[LAK] ordered Sn₀.₁₂₅Ge₀.₁₂₅Si₀.₇₅ (space group P4̄2m), neutral Sn-on-Ge antisite defect (SnGe), 32-atom cell, from the pure elements (remark: doubtful: it includes the strain energy of another functional's geometry): defect formation energy = 0.63 eV
[PBE+D3(BJ)] W3MoSSe7 (space group P3m1), Br substituting for Se (site 7 of 7), 1 in 28: length of lattice vector a = 3.261 Å, cell parameter along the c axis = 25.42 Å, average distance from the dopant site to its 3 nearest neighbors = 2.617 Å, relative change in mean atomic volume = -0.032 %
[PBEsol] SiO₂ (silica) (space group Pna2₁), (010)-oriented surface, 14.1 Å film: conduction band minimum below the vacuum level = 4.21 eV; vs experiment: SiO2 (amorphous): electron affinity = 0.9 eV (298 K)
[HSE06@PBE] Cd₃SSe₂ (space group Imm2): theoretical lowest direct band-gap energy E_dir = 1.526 eV
[PBE] Ba2SrTi3O9 (space group Pmm2): theoretical widest band gap in the vicinity of the Fermi level = 1.801 eV, theoretical E_LUMO − E_HOMO = 1.801 eV
[PBE] ordered PbZr₀.₅Ti₀.₅O₃ (space group P4mm), N on the O site (NO) (next to 1 Zr), 1 in 24: length of lattice vector a = 3.964 Å, cell parameter along the c axis = 9.204 Å, avg. dopant–NN distance = 2.053 Å, relative change in mean atomic volume = 0.330 %
[HSE06] ClCuFH (space group R3m), 2D slab, 3 layers (remark: doubtful: the step to a band edge, which was taken from another method's bands, may not hold here): E_vac − EF = 10.29 eV
[PBE+D3] Ge2N2O (space group Cmc21), (010) surface, 11.6 Å film: E_vac − E_VBM = 6.48 eV
[PBE] TiO₂ (titanium dioxide) (space group Fd3̄m), Yb on the Ti site (YbTi), 12.5% Yb: net spin magnetisation per cell = 2 μB, largest local spin magnetic moment μ_spin = 0.935 μB
[PBE] Al₄Ni (space group R3̄m): length of lattice vector a = 2.837 Å, cell parameter along the c axis = 32.16 Å, ρ = 3.703 g/cm^3, average nearest-neighbor distance ⟨dNN⟩ = 2.618 Å, closest atom–atom distance = 2.476 Å
[PBEsol] WTe2 (space group Pmn21), sheet, 1 layer (remark: doubtful: it includes the strain energy of another functional's geometry): formation enthalpy = 0.00 eV/atom
[PBE] GeNiPd (space group Pmn2₁): DOS within ~0.4 eV of EF = 0.391 states/eV per atom
[MACE-MPA-0 (machine-learned potential)] ordered In₀.₅Al₀.₅As₀.₅Sb₀.₅ (space group P222₁), neutral Al monovacancy (VAl), 32-atom cell, from the pure elements: defect formation energy = 1.65 eV
[LDA] GeS (germanium monosulfide), 2D slab: E_vac − E_VBM = 4.64 eV
[MACE-MPA-0 (machine-learned potential)] ordered CuAl₀.₅Ga₀.₅S₂ (space group I4̄): atomic volume = 19.0 Å^3/atom
[HSE06] ordered Si₀.₅Ge₀.₅ (space group P3̄m1), (112̄0)-oriented surface, 9.9 Å film, hydrogen-capped: theoretical lowest direct band-gap energy E_dir = 2.009 eV
[PBEsol] AlGaInN₃ (space group Cm): formation enthalpy = -0.68 eV/atom
[rev-vdW-DF2] ordered Hf₀.₇₅Zr₀.₂₅S₁.₂₅Se₀.₇₅ (space group Pm), 2D slab, 1 layer: E_vac − E_VBM = 6.15 eV
[PBEsol] W2MoS3Se3, P substituting for S (site 2 of 3) in a sheet, 1 in 9 (remark: doubtful): E_vac − EF = 5.40 eV
[r2SCAN+rVV10] Si₆Ti₂W (space group C222), neutral W monovacancy (VW), 36-atom cell: DOS within ~0.4 eV of EF = 0.316 states/eV per atom
[PBEsol] AlBMo (space group C2/c): length of lattice vector a = 3.189 Å, lattice parameter b = 13.98 Å, cell parameter along the c axis = 3.092 Å
[RPBE] ZrTiSi2, (100) film, about 7 Å thick (on the ordered crystal's own axes) (remark: doubtful: the average over energy may be far from the value at the Fermi level itself, and can even change the other way): DOS within ~0.2 eV of EF = 0.589 states/eV per atom
[LDA] ordered WGe₀.₇₅Si₁.₂₅ (space group Amm2), Al on the Ge site (AlGe) (site 2 of 3), 1 in 6: DOS within ~0.4 eV of EF = 0.211 states/eV per atom
[r²SCAN] WSSe (space group P-3m1), sheet, 2 layers: average electron effective mass = 0.56 m0
[rSCAN] Cu₂S₂Se₂W (space group Fmm2): theoretical bandgap = 1.30 eV
[BLYP] PdSe (palladium(II) selenide) (space group P6₃/mmc), (112̄0)-oriented surface, 7.6 Å film (remark: doubtful: it includes the strain energy of another functional's geometry): surface energy σ = 0.23 J m-2
[PBE] 1T-HfSe2 (space group P-3m1), sheet, 2 layers: conduction band minimum below the vacuum level = 5.02 eV
[SevenNet-l3i5 (machine-learned potential)] CoNiPd₆ (space group P4/mmm): atomic volume = 14.6 Å^3/atom
[PET-MAD-S 1.6 (machine-learned potential)] In6AlGaN8 (space group Pm): polycrystalline shear modulus in the Voigt-Reuss-Hill approximation = 65.93 GPa, modulus of elasticity (Hill average) = 172.3 GPa, highest zone-center phonon frequency of the computed cell = 691.9 1/cm, formation energy referenced to the Pm phases of In₃GaN₄ and In₃AlN₄ = 0.155 meV atom⁻¹
[r2SCAN+D4] InS (indium monosulfide) (space group C2/m): average electron effective mass = 0.35 m0; vs experiment: InS (orthorhombic, Pnnm): electron mass = 0.4 m_e
[LDA] In3Al5P8 (space group Cm), Hg substituting for Al (site 4 of 5), 1 in 10 (remark: doubtful): net spin magnetisation per cell = 0.218 μB, largest local spin magnetic moment μ_spin = 0.088 μB
[PBE] CoNi2Si6 (space group I4/mmm), (100) surface, 7.6 Å film: average nearest-neighbor distance ⟨dNN⟩ = 2.324 Å, extent of the slab's atomic coordinates along the surface normal = 5.859 Å, closest atom–atom distance = 2.276 Å